orthorhombic O<sub>2</sub>W / DFT-r2SCAN / net magnetic moment 0.00 μB per atom
HfOS [P4/nmm] / r²SCAN+rVV10 / net magnetic moment 0.00 μB per atom